First-principles data

compound & symmetry & theory & volume [Å³ per atom] \\
\hline
WRu2Be & Fm-3m & r²SCAN & 13.1 \\
VCuI3 & R-3c, rhombohedral & PBE & 30.0 \\
Fe3Ir4Al & P4/mmm & r²SCAN & 13.4 \\
PtCoO4 & P2_1/c, monoclinic & r²SCAN & 8.9 \\
La2CuGa3 & P6/mmm & r²SCAN+rVV10 & 22.9 \\
Ra2AcNbO6 & C2/m & r²SCANh & 17.2 \\
UAsN & P4/nmm, tetragonal & r²SCAN & 18.5 \\
Cs3LaF6 & R-3 & r²SCAN & 27.9 \\
Cr5Li13O18 & C2, monoclinic & r²SCAN+U+rVV10 & 8.2 \\
Hg3AsSe4I & P6_3mc, hexagonal & r²SCAN+D4 & 31.9 \\
Be2ScSi2 & P-3m1, trigonal & r²SCAN & 15.0 \\
BaF2·H2O & Imm2 & r²SCAN+rVV10 & 12.1 \\
CuAgRb2F6 & P4/mmm, tetragonal & r²SCAN & 15.2 \\
TaThLuO6 & Cm, monoclinic & r²SCANh & 12.9 \\
CrFeSiO5 & C2/c, monoclinic & PBE+U & 11.4 \\
U2NiBe3 & P63/mmc & r²SCAN & 13.6 \\
Mg3Na2C9Cl8 & P-3m1, trigonal & r²SCAN+rVV10 & 17.4 \\
CuPbO2 & P4/nmm, tetragonal & r²SCAN+rVV10 & 14.0 \\
Al2Ni2Si & P-3m1, trigonal & r²SCAN & 12.9 \\
WTaKO6 & Ima2, orthorhombic & r²SCAN & 15.7 \\
CaCuBi & P63mc & PBE & 24.4 \\
Ir2LiB2 & I4/mmm, tetragonal & r²SCAN & 11.4 \\
SnSrN2 & I-42d, tetragonal & HSE06 & 17.0 \\
YNa5O4 & P2_12_12, orthorhombic & r²SCAN & 15.1 \\